Simulation summary

crystal & symmetry & case & theory & Bader charge of Te (on the site nearest the fault plane) [e] & distance from Te to its nearest atom (on the site nearest the fault plane) [Å] & Bader charge of Te (far from the fault) [e] & distance from Te to its nearest atom (far from the fault) [Å] & relaxation volume (far from the fault) [Å³] \\
\hline
SiC & P6$_3$mc & Te on Si's site at the single Shockley stacking fault (4,2) on (0001), 6H polytype, Zhdanov stacking sequence running towards the silicon face, in the 0 charge state & r2SCAN & 1.24 & 2.086 & 1.21 & 2.094 & 11.0 \\